DFT (r2SCAN) gives RhNiMgO4 (space group Imma) a spin-wave stiffness of 561 meV Å² and a magnetic exchange stiffness (A_ex) of 3.0 pJ/m.
DFT (r2SCAN) gives PdLaBa2O6 (space group Fm-3m) a spin-wave stiffness of 646 meV Å² and a magnetic exchange stiffness (A_ex) of 1.6 pJ/m.
DFT (r2SCAN) predicts that Ba3SbO6 (space group R-3) has a spin-wave stiffness of 518 meV Å² and a magnetic exchange stiffness (A_ex) of 1.2 pJ/m.
DFT (r2SCAN) predicts that Rh3Sn (space group I4/mmm) has a spin-wave stiffness of 443 meV Å² and a magnetic exchange stiffness (A_ex) of 2.6 pJ/m.
DFT (r2SCAN) gives Mn2VSi (space group Fm-3m) a spin-wave stiffness of 1210 meV Å² and a magnetic exchange stiffness (A_ex) of 11 pJ/m.
DFT (r2SCAN) gives Co4TiSc (space group F-43m) a spin-wave stiffness of 577 meV Å² and a magnetic exchange stiffness (A_ex) of 11 pJ/m.